First-principles data

## cubic AlFe$_4$Zr in F$\bar{4}$3m, 1/1 superlattice
PBEsol results
formation energy from the elements: -0.3 eV/atom